Simulation summary

PET-MAD-S 1.6 (machine-learned potential) predicts that purple gold (AuAl₂) (at the lattice parameters of AuGa₂) has a G_H of 37.08 GPa, a polycrystalline Young's modulus (Hill) of 98.24 GPa, an elastic stiffness c11 of 125.0 GPa, an elastic stiffness c12 of 77.55 GPa, an elastic stiffness c44 of 50.01 GPa and an isotropic Poisson ratio (VRH) of 0.325. r2SCAN+rVV10 gives hexagonal K₃Sb a theoretical minimum direct energy gap of 0.727 eV. When it is measured, the band gap is 1.1 eV (hexagonal, n-type photocathode).